GW (G₀W₀@PBE) predicts that MgBrI [P3m1] (+0.8% uniaxial strain along [11-20]) has a computed Eg of 4.8 eV.
HSE06 predicts that lead magnesium sulfide (PbMgS2) [I4/mcm, no. 140] has a computed Eg of 0.5 eV.
GFN1-xTB (tight binding) predicts that tungsten molybdenum rhenium sulfide (W2MoReS8) [Pmm2, no. 25] (under biaxial strain of +0.75% in the (010) plane) (remark: doubtful: it relaxed to a cell whose proportions differ from the given one's by over 8%) has a computed Eg of 0.0 eV.
HSE06@PBE predicts that hafnium tin oxide (HfSn3O8) [Pmmm, no. 47] (under +2.25% shear between [100] and [001]) has a computed Eg of 3.0 eV.
PBE0 predicts that hafnium zirconium titanium oxide (HfZrTi2O8) [Cmm2, no. 35] has a computed Eg of 4.5 eV.
GW (G₀W₀@PBE) gives wurtzite magnesium telluride a computed Eg of 3.7 eV. In the lab, it shows a band gap of 3.49 eV (β, wurtzite, direct).
B3LYP predicts that tin silicide (Sn3Si5) [P-43m, no. 215] (-1.2% strain applied along the [111] axis) has a computed Eg of 1.6 eV.
GW (G₀W₀@PBEsol) gives rubidium potassium titanium chloride (RbKTiCl6) [F-43m, no. 216] a computed Eg of 4.7 eV.
HSE06 gives lead zinc sulfide (PbZnS2) [P-6m2, no. 187] (with the lattice vectors of SnZnS2) a computed Eg of 1.6 eV.
r2SCAN+D3(BJ) gives hafnium zirconium tin sulfide (HfZrSnS6) [P3m1, no. 156] a computed Eg of 1.3 eV.
HSE06@PBE predicts that cadmium dichloride [Pnnm, no. 58] has a computed Eg of 4.0 eV. As measured, CdCl2 (phase not stated) has a band gap of 6.7 eV (35 K, approximate, onset of interband transition above exciton peak, reflectance).
r2SCAN gives platinum palladium nickel silicide (Pt3Pd2Ni3Si4) [Pm, no. 6] a computed Eg of 0.0 eV.
GLLB-SC gives alpha-lithium aluminium oxide [R-3m, no. 166] (under biaxial strain of +1% in the (0001) plane, other dimensions fixed) a computed Eg of 9.8 eV.
HSE06@PBE predicts that 2H-tungsten(IV) telluride [P63/mmc, no. 194] has a computed Eg of 1.2 eV. Measurements on WTe2 (1T', 6-layer polytype) find a band gap of 0.06 eV (quantum spin Hall monolayer on bilayer graphene/6H-SiC, ARPES).
B3PW91 predicts that Sc3SnB [Pm-3m] (at 6 GPa) has a computed Eg of 0.0 eV.
PBE0@PBE predicts that GeBiSb3Te7 [P3m1, no. 156] (under biaxial strain of +1% in the (0001) plane) (remark: doubtful: the step to a band edge, which was taken from another method's bands, may not hold here) has a computed Eg of 0.7 eV.
GW (G₀W₀@PBE) gives trimagnesium diantimonide [Pn-3m, no. 224] a computed Eg of 0.9 eV. Measurements on Mg3Sb2 (P-3m1) find a band gap of 0.82 eV (0 K).
PBE predicts that germanium(II) sulfide [Fm-3m, no. 225] (remark: doubtful: the gap is so narrow that the bands may be crossed or inverted) has a computed Eg of 0.0 eV. In experiments on GeS (Pnma), the band gap is 1.65 eV.
HSE06@PBE gives cadmium zinc telluride (Cd5ZnTe6) [R3, no. 146] a computed Eg of 1.5 eV.
PBEsol predicts that elemental selenium [P3121, no. 152] has a computed Eg of 0.4 eV. When it is measured, the band gap is 1.8 eV (grey (trigonal)).
HSE06 predicts that a sheet of VSSe (isotropic in-plane strain of +0.5%) has a computed Eg of 0.9 eV.
PBE0 gives Cs6OBr4 [R-3c, no. 167] (under biaxial strain of -2.25% in the (10-10) plane) a computed Eg of 3.8 eV.
HSE06@PBE gives WMoSSe3 [P3m1] (+4.5% shear strain between [1-100] and [11-20]) a computed Eg of 1.3 eV.
r2SCAN predicts that ruthenium cobalt nickel silicide (RuCo2NiSi8) [Cm, no. 8] has a computed Eg of 0.0 eV.